DFT results

monoclinic Ga2O3, fluorine–vacancy defect pair (F_O–V_Ga), charge -1, spin 1/2, on the Ga site with 4 O at a mean 1.84 Å and the O site with 3 Ga at a mean 1.91 Å, about Cs symmetry, nucleus: Ga with 4 O at 1.82 to 1.86 Å, 4.28 Å from the atom with the most spin / HSE06 (remark: the isotropic part lacks core polarization) / Fermi contact term for ⁶⁹Ga: -4.02 MHz / ⁶⁹Ga anisotropic hyperfine parameter b (A∥ = a + 2b): 0.41 MHz
wurtzite GaN [P6_3mc, hexagonal], copper-for-gallium substitution, charge -1, spin 1/2, about Cs symmetry, nucleus: Ga with 4 N at 1.90 to 1.96 Å, 3.17 Å from the atom with the most spin, mean of 2 alike / HSE06 (remark: the isotropic part lacks core polarization) / Fermi contact term for ⁶⁹Ga: -5.97 MHz / ⁶⁹Ga anisotropic hyperfine parameter b (A∥ = a + 2b): 0.54 MHz
monoclinic indium gallium zinc oxide InGaZnO4 [P2/m, monoclinic], fluorine interstitial defect, Ga and Zn ordered in rows, charge 0, spin 1/2, about Cs symmetry, nucleus: Ga with 4 O at 1.81 to 1.86 Å, 1.81 Å from the atom with the most spin / DD-PBE0 on HSE06 geometries (remark: the isotropic part lacks core polarization) / Fermi contact term for ⁶⁹Ga: -78.6 MHz / ⁶⁹Ga anisotropic hyperfine parameter b (A∥ = a + 2b): 1.51 MHz
ZB GaAs, nitrogen–vacancy defect pair (N_As–V_As), charge 0, spin 1/2, about C1 symmetry, nucleus: Ga with 4 As at 2.45 to 2.46 Å, 4.08 Å from the atom with the most spin / r2SCAN on HSE06 geometries (remark: this charge is never the stable one; the isotropic part lacks core polarization; in a test radical the isotropic part was over 25% off the all-electron value) / Fermi contact term for ⁶⁹Ga: 78.6 MHz / ⁶⁹Ga anisotropic hyperfine parameter b (A∥ = a + 2b): 5.24 MHz
cubic GaP, vacancy–vacancy defect pair (V_Ga–V_P), charge -1, spin 1/2, about Cs symmetry, nucleus: Ga with 4 P at 2.36 to 2.39 Å, 6.78 Å from the atom with the most spin / HSE06 (remark: this charge is never the stable one; the isotropic part lacks core polarization) / Fermi contact term for ⁶⁹Ga: 19.4 MHz / ⁶⁹Ga anisotropic hyperfine parameter b (A∥ = a + 2b): 1.76 MHz
4H-SiC [P6_3mc, hexagonal], gallium-for-silicon substitution, 4H polytype, charge 0, spin 1/2, on the hexagonal site of Si, about C1 symmetry, nucleus: Ga with 4 C at 1.98 to 2.06 Å, part of the defect, 2.06 Å from the atom with the most spin / r2SCAN on HSE06 geometries (remark: the isotropic part lacks core polarization; in a test radical the isotropic part was over 25% off the all-electron value) / Fermi contact term for ⁶⁹Ga: -74.5 MHz / ⁶⁹Ga anisotropic hyperfine parameter b (A∥ = a + 2b): 17.0 MHz